## Ni4PdFe (C2/m, No. 12)
MACE-MPA-0 (machine-learned potential) results
remark: without LO-TO splitting
top optical phonon: 242 cm⁻¹

## W7Mo (R-3m), neutral Mo-on-W antisite (site 1 of 3), 32-atom cell
r²SCAN results
mean outward shift of the defect site's first shell of neighbours: -0.002 Å
largest shift of a host atom: 0.002 Å

## Lu2O3 (R-3c, No. 167), nitrogen dopant on an oxygen site (N_O), substitution level 1/18
HSE results
lattice constant a: 5.665 Å
lattice constant c: 14.95 Å
mean distance from the doped site to its 4 nearest neighbours: 2.311 Å
change in volume per atom: 0.765 %

## LuGaO3 (Cmcm, No. 63)
LAK results
calculated band gap: 4.4 eV

## Al2Pd5U (I4/mmm, No. 139)
HSE results
density of states within about 0.4 eV of the Fermi level: 0.207 states/eV per atom
spin polarisation near the Fermi level: 11.80 %
largest spin moment on one atom: 1.933 μB

## GaPd2LaMg (I-4m2, No. 119), neutral gallium on the lanthanum site (Ga_La), 25-atom supercell
HSE results
density of states within about 0.4 eV of the Fermi level: 0.400 states/eV per atom

## (10-10) layered MoLiO2 surface (R-3m, No. 166), 4.8 Å thick film
HSE results
remark: doubtful: it includes the strain energy of another functional's geometry
surface energy: 1.4 J/m²

## (001) TiHfN surface (C2/m, No. 12), 19.4 Å thick film
GGA-PBEsol results
work function: 3.8 eV

## Zr7C2N5 (P-1, No. 2), neutral nitrogen on the carbon site (N_C), 28-atom supercell, referenced to the pure elements
HSE results
remark: doubtful: it includes the strain energy of another functional's geometry
defect formation energy: -1.4 eV

## MnBiS2Br (C2/m), (100) surface, 12.5 Å film
r²SCAN results
remark: not the ground state
ionization potential: 4.4 eV

## Ga4SeS3 (C2/m, No. 12), atomically thin sheet, 2-layer
rVV10 results
calculated band gap: 1.4 eV

## Nb2ZrSnS8 (P2/m, No. 10)
optB86b-vdW results
density of states within about 0.4 eV of the Fermi level: 0.441 states/eV per atom

## SnPd7Ge2 (Fmmm, No. 69), silver dopant on a palladium site (Ag_Pd) (11-fold site), substitution level 1/21
SOGGA results
substitution energy: 1.0 eV

## Hf3Sr2S8 (C2/m, No. 12)
HSE results
calculated widest gap near the Fermi level: 2.644 eV
calculated gap between filled and empty levels: 2.644 eV

## Hg4Zn4SeSTe6 (Cm, No. 8)
Stillinger-Weber (force field) results
transverse speed of sound in a polycrystal: 1.627 km/s
elastic Debye temperature: 176.7 K

## GaIrV6 (Pm-3, No. 200), germanium dopant on a gallium site (Ge_Ga), substitution level 1/4
HSE results
substitution energy: -0.5 eV

## AlTlAg2S4 (I-4, No. 82)
MACE-MPA-0+D3(BJ) (machine-learned potential) results
bulk modulus: 57 GPa

## AlIn6PSb6 (P1, No. 1), neutral aluminum on the antimony site (Al_Sb) (site 4 of 6), 28-atom supercell, referenced to the pure elements
r²SCAN results
remark: doubtful
defect formation energy: 2.1 eV

## Al3Zn3As2PS3 (Cm, No. 8)
GGA-PBEsol results
hole mass (harmonic mean over directions): 0.300 m_e
shear modulus (Hill average): 37.95 GPa
Young's modulus (Hill average): 97.50 GPa
highest zone-centre vibration of the computed cell: 445.5 cm⁻¹
energy of mixing from ZnAlAsS and ZnAlPS in the R3m structure: 0.167 meV/atom
Poisson's ratio (Hill average): 0.284

## Tl2Rb3CsCl10 (Pmm2, No. 25)
GGA-PBEsol results
mean electron mass: 0.56 electron masses

## SnAlPt5 (P4/mmm, No. 123), neutral tin on the platinum site (Sn_Pt) (12-fold site), 28-atom supercell, referenced to the pure elements
PET-OMat-S (machine-learned potential) results
defect formation energy: 0.4 eV

## Sn3Se4 (R-3m, No. 166), neutral oxygen in an interstitial position (O_i), 28-atom supercell
r2SCAN+rVV10 results
density of states within about 0.4 eV of the Fermi level: 0.340 states/eV per atom

## Sn8Cu3Au5 (P-3m1, No. 164), silicon dopant on a tin site (Si_Sn) (site 4 of 4), substitution level 1/24
HSE results
remark: doubtful: it includes the strain energy of another functional's geometry
substitution energy: 0.9 eV

## Ge3Si (C2, No. 5), neutral silicon on the germanium site (Si_Ge) (site 5 of 5), 24-atom supercell
HSE results
calculated widest gap near the Fermi level: 1.182 eV
calculated gap between filled and empty levels: 1.182 eV